Crystal & Symmetry & Case & Method & Result \\
\hline
IrAg$_{2}$CuAl$_{4}$ & P3m1, No. 156 & -1.6% uniaxial strain along [11-20] & r2SCAN & density of states within about 0.2 eV of the Fermi level 0.219 states/eV per atom; energy relative to the unstrained cell 1.682 meV/atom; uniaxial stress, positive in tension -2.092 GPa \\
Al$_{5}$N$_{2}$P$_{2}$As & R3m, No. 160 & -1% uniaxial strain along [1-100] & optB88-vdW & density of states within about 0.2 eV of the Fermi level 0.043 states/eV per atom \\
CaRu$_{2}$Sb$_{2}$ & I4/mmm, No. 139 & on the lattice of LaRu2Sb2 & MS-PBEl & density of states within about 0.2 eV of the Fermi level 0.338 states/eV per atom \\
NiTe & R-3m & -2% uniaxial strain along [1-100] & r2SCAN-L & density of states within about 0.2 eV of the Fermi level 0.687 states/eV per atom; mean Fermi velocity 4.895 10⁵ m/s \\